DFT results

the reaction CH3CNCH3* + O* → CH3NCCH2* + OH* on Cu(111) / RPBE//rev-vdW-DF2 (remark: not checked against measurements) / ΔE_rxn (species adsorbed separately) 0.47 eV
InGaZnO4 [P2/m], O–Si defect pair (O_i–Si_Ga), ordered cation distribution, stable (not metastable) configuration for each charge state / HSEsol (remark: not checked against measurements) / lowest diagonal component of the elastic dipole tensor in its principal axes, for charge state +1 and a Fermi level at the valence band edge (positive if it swells the crystal) -1.6 eV / intermediate principal value of the elastic dipole tensor (positive = expansive) for charge state +1, Fermi level at the VBM 2.9 eV / largest elastic dipole eigenvalue at charge +1, Fermi energy at the valence-band maximum (positive if the lattice expands) 13.8 eV